Within r²SCAN+rVV10, MgAs2Te2Se2 [R-3m] (temperature: 300) is found to have a r2SCAN Boltzmann-transport lattice thermal conductivity κ$_{l}$ along the best-conducting direction at 300 K of 2.02 W/(m·K), a Tr(κ$_{L}$)/3 of the isotopically pure material at 300 K (BTE, r2SCAN functional) of 1.61 W/(m·K), a r2SCAN BTE 4ph share of heat-carrying phonon scattering at T = 300 K of 8.2 % and a phonon MFP at 50% of cumulative κ$_{L}$ at 300 K from the Boltzmann transport equation with r2SCAN of 19.1 nm.